Formula	System	Method	Remark	Result
surface reaction OCCH2CC(O)O_ads → CCH2CC(O)O_ads + O_ads on single-crystal Ir(100)	-	harmonic transition-state theory on optB88-vdW//rev-vdW-DF2	the same calculation in rev-vdW-DF2 missed its lab check on barriers	log10 of the forward rate coefficient in s⁻¹ at 200 °C 1.3; log10 of the forward rate coefficient in s⁻¹ at 300 °C 3.1; log10 of the forward rate coefficient in s⁻¹ at 400 °C 4.5; log10 of the reverse rate constant in s⁻¹ at 300 °C, per site at unit coverages 3.3
reaction Rh(cyclo[CH2CH2CHCHCH2CHCHCH])(EtCp)* → Rh(EtCp)* + cyclo[CH2CH2CHCHCH2CHCHCH]* on Rh(111)	-	harmonic transition-state theory on optB88-vdW//rev-vdW-DF2	the same calculation in rev-vdW-DF2 missed its lab check on barriers; an adsorbate's ring lies on the surface, and has nearly left its metal; DFT didn't follow the whole path	log10 of the forward rate coefficient in s⁻¹ at 200 °C 1.8; log10 of the forward rate coefficient in s⁻¹ at 300 °C 3.8; log10 of the forward rate coefficient in s⁻¹ at 400 °C 5.1
reaction Ru(acac)2(CO)2* + O* → Ru(acac)2(CO)* + CO2* on Ru(0001) precovered with 7.5 O per nm²	1.59 nm² cell, acac: acetylacetonate	harmonic transition-state theory on RPBE//rev-vdW-DF2	only an estimate, as no saddle converged; may be too fast, as any rise to the separated fragments isn't counted	base-10 logarithm of the per-site forward rate constant in s⁻¹ at 200 °C and unit coverages -9.5; base-10 logarithm of the per-site forward rate constant in s⁻¹ at 300 °C and unit coverages -5.6; base-10 logarithm of the per-site forward rate constant in s⁻¹ at 400 °C and unit coverages -2.8